YNi3Rh2 (Cmmm) by DFT-r2SCAN => colour CIELAB (L*) 85, colour CIELAB (a*) 0.00, colour CIELAB (b*) 3, colour CIELAB (C*) 3
tetragonal Pt6AuAl intermetallic (No. 123) by DFT-r2SCAN => resistivity times mean free path along worst axis 7.75 ×10⁻¹⁶ Ω m²
tetragonal lithium niobium nitride Li7NbN4 (No. 137) by DFT-r2SCAN => electron effective mass 0.92 m_e
Sr4NTe2 (I4/mmm) by r2SCAN+rVV10 => electrons per atom (filled shells, N 2p) 4.9, band centre from the Fermi level (filled shells, N 2p) -3.05 eV, electrons per atom (filled shells, Te 5s) 1.8, band centre from the Fermi level (filled shells, Te 5s) -12.96 eV, electrons per atom (filled shells, Te 5p) 5.3, band centre from the Fermi level (filled shells, Te 5p) -4.64 eV
monoclinic CdReO4Cl (No. 12) by DFT-HSE06 => calculated band gap 4.35 eV
tetragonal yttrium palladium copper antimonide Y2Pd4CuSb3 (No. 115) by DFT-r2SCAN => formation energy -0.76 eV/atom
CuAuSe2S2 (P21/m) by DFT-r2SCAN => quadrupole coupling size (S) 30.3 MHz, highest NQR line (S) 16.8 MHz
tetragonal potassium neodymium telluride KNdTe4 (No. 125) by r2SCAN+rVV10 => elastic constant (C11) 64.8 GPa, elastic constant (C12) 36.6 GPa, elastic constant (C13) 13.0 GPa, elastic constant (C33) 36.0 GPa, elastic constant (C44) 14.6 GPa, elastic constant (C66) 41.5 GPa
spinel Li2ZnMn3O8 by r2SCAN+U => nearest neighbours (Mn–O) 1.84 Å, nearest neighbours (Zn–O) 1.94 Å, nearest neighbours (Li–O) 1.95 Å
RbUI2Br8 (P-1) by r2SCAN+rVV10 => nearest neighbours (I–Br) 2.54 Å, nearest neighbours (U–Br) 2.66 Å, nearest neighbours (Rb–Br) 3.56 Å
orthorhombic MnNi4 intermetallic (No. 71) by DFT-r2SCAN => absorption of a small sphere in water (400 to 700 nm) 14 μm²/μm³, absorption of a small sphere in water (700 to 1350 nm) 4.2 μm²/μm³
trigonal calcium aluminum silicide Ca3Al4Si6 (No. 164) by DFT-r2SCAN => mean Bader basin volume (Ca) 14.3 Å³, mean Bader basin volume (Al) 8.0 Å³, mean Bader basin volume (Si) 33.1 Å³
tetragonal barium magnesium tin oxide BaMg2Sn2O7 (No. 139) by DFT-r2SCAN => bulk modulus 155 GPa
monoclinic Ba2Zn2ClF7 (No. 11) by DFT-r2SCAN => electrons per atom (filled shells, F 2p) 5.8, band centre from the valence band top (filled shells, F 2p) -2.40 eV
8H-BaMnO3 (P63/mmc) by r2SCAN+U => mean Bader charge (Ba) 1.63 e, mean Bader charge (Mn) 1.94 e, mean Bader charge (O) -1.19 e
cubic YbMgCd2 intermetallic (No. 225) by DFT-r2SCAN => absorption of a small sphere in water (400 to 700 nm) 19 μm²/μm³, absorption of a small sphere in water (700 to 1350 nm) 4.8 μm²/μm³